Computed values

Ti6GaC5Sb (P-3m1) was studied in r²SCAN, where its elongation of the equilibrium crystal shape equals 1, its largest {hkl} Wulff area fraction equals 97 % and its equilibrium morphology sphericity equals 0.14.
Within r²SCAN, trigonal Sc<sub>39</sub>N<sub>34</sub> (P-3m1) is found to have an elongation of the equilibrium crystal shape of 1, a flatness of the minimum-surface-energy crystal shape of 1.63, a weighted surface energy of the Wulff shape of 2.08 J/m² and a 5 nm particle formation energy of -1.792 eV per atom.
trigonal ordered Cs<sub>0.5</sub>Rb<sub>0.5</sub>Ni<sub>6</sub>In<sub>7</sub> (P-3m1) was studied in r2SCAN+rVV10, where its elongation of the equilibrium crystal shape equals 1, its flatness of the minimum-surface-energy crystal shape equals 9.71, its largest {hkl} Wulff area fraction equals 84 %, its weighted surface energy of the Wulff shape equals 0.29 J/m² and its equilibrium morphology sphericity equals 0.44.
tetragonal RuSrLi<sub>2</sub>Si (P4/nmm) was studied in r²SCAN, where its elongation of the equilibrium crystal shape equals 1, its flatness of the minimum-surface-energy crystal shape equals 3.29, its largest {hkl} Wulff area fraction equals 63 %, its weighted surface energy of the Wulff shape equals 0.54 J/m², its 5 nm particle formation energy equals -0.246 eV per atom and its equilibrium morphology sphericity equals 0.72.